Calculated properties

NbIr2Cu (No. 139) by vdW-DF3-opt1 -> density of states N(E) averaged over approximately EF ± 0.2 eV 0.569 states/eV per atom, avg. Fermi velocity vF 5.062 10⁵ m/s
CoPt3Se6 (No. 148) by r2SCAN+rVV10 -> E_form -0.26 eV/atom
Sc5AlN6 (No. 65), neutral H interstitial defect, cell size N_atoms = 24 by hybrid DFT (HSE06) -> calculated largest Eg near the Fermi energy 1.148 eV, calculated energy gap between occupied and unoccupied states 0.000 eV
K3NbSe2Te2 (No. 42) by DFT (PBEsol) -> volume per atom 34.9 Å³ per atom
Li3NbO4 (trilithium niobate) (No. 31), (110) face, 8.5-Å-thick slab by rev-vdW-DF2 (remark: doubtful: it includes the strain energy of another functional's geometry) -> specific surface energy 0.60 J/m^2
CaSc2In3 (P4/mmm) by DFT (r2SCAN) -> density of states N(E) averaged over approximately EF ± 0.2 eV 0.682 states/eV per atom
Ba4PdAu (No. 15), (001) face, 12.7-Å-thick slab by DFT (r2SCAN) -> mean distance to the closest neighbouring atom 3.146 Å, film thickness measured between the outermost atomic centers 9.781 Å, shortest nearest-neighbor distance 3.083 Å
Sc5Ag4In (No. 123), (110) face, 4.8-Å-thick slab by r2SCAN+SOC -> density of states N(E) averaged over approximately EF ± 0.2 eV 1.069 states/eV per atom
ScCu9Al2 (No. 12), neutral missing Al atom, 36-site supercell, all Δμ = 0 relative to the elemental phases by DFT-LDA (remark: doubtful: it includes the strain energy of another functional's geometry) -> E_f 2.06 eV
Y2AuZn7 (No. 115) by DFT (r2SCAN) -> density of states N(E) averaged over approximately EF ± 0.4 eV 0.496 states/eV per atom
HPbSeBr (No. 12), neutral missing Pb atom, 24-site supercell, all Δμ = 0 relative to the elemental phases by rVV10 -> E_f 2.42 eV
monoclinic HfO2 (P21/c), (100) surface, 10.0 Å film by PET-OMAD-S (machine-learned potential) -> specific surface energy 1.77 J/m^2
ZrAu2Al2 (No. 129), (100) face, 6.1-Å-thick slab by hybrid DFT (HSE06) (remark: doubtful: it includes the strain energy of another functional's geometry) -> specific surface energy 1.50 J/m^2
HfVO4 (No. 12), (100) face, 12.1-Å-thick slab by TASK -> maximum local spin moment 1.112 Bohr magnetons
PbGe2Br6 (No. 166) by B1WC -> calculated largest Eg near the Fermi energy 2.939 eV, calculated energy gap between occupied and unoccupied states 2.939 eV
RuIr2Co2 (No. 164), (10-10) face, 9.2-Å-thick slab by DFT (PBEsol) -> specific surface energy 3.20 J/m^2